- Rh3Sn intermetallic (I4/mmm), cadmium at the tin position (Cd_Sn), 1 in 8: PET-OMat-S (machine-learned potential) substitution energy E_sub 1.12 eV